Calculated properties

[r²SCAN] AsLa2O2 (space group P-1): magnetic moment = 0.00 μB/atom
[r²SCAN+rVV10] wulfenite (lead(II) molybdate): magnetic moment = 0.00 μB/atom